With r2SCAN+rVV10, we obtain for the ligand transfer F* + Ga(CH3)3 → CH3* + GaF(CH3)2, which hands CH3 to a top Li atom (originally bonded to 5 F) on (100) facet of LiF (cell area 1.18 nm²) a ZPE correction to the adsorption energy before reaction of 0.01 eV. With r2SCAN+rVV10, we obtain for the etch step (*Ge)2GeBr2 + Br(g) → (*Ge)GeBr3 + *Ge• (Br• breaking the Ge-Ge back bond; once the site has reacted with 1 HBr) on Ge(100)-(2×1) surface with every surface dimer terminated by one H per atom (cell area 1.28 nm²) (remark: its electronic state is in doubt; the radical is already chemically bound; without the halogen atom's spin-orbit coupling) a ZPE correction to the adsorption energy before reaction of 0.01 eV. Calculations on the etch step (*Si)(*SiH)2SiBr + Br(g) → (*SiH)2SiBr2 + *Si• (Br• breaking the Si-Si back bond) on Si(110), with one H on each top Si atom (1.25 nm² cell) with r2SCAN+rVV10 (remark: without the halogen atom's spin-orbit coupling) yield a ZPE correction to the adsorption energy before reaction of 0.01 eV and a change in zero-point energy from the separated reactants to the product of 0.01 eV.